{"compound": "SrLa2Nb2WO12", "space_group": "P2_1/c", "method": "Boltzmann equation in r2SCAN", "lattice thermal conductivity anisotropy ratio κ_max/κ_min at 600 K (BTE, r2SCAN)": 1.18, "smallest principal value of the lattice thermal conductivity tensor at 600 K from the Boltzmann transport equation with r²SCAN [W m-1 K-1]": 1.28, "average frequency-normalised phonon linewidth at 600 K (Boltzmann transport, r2SCAN) [%]": 5.66, "Tr(κL)/3 (r2SCAN, T = 600 K) [W m-1 K-1]": 1.39}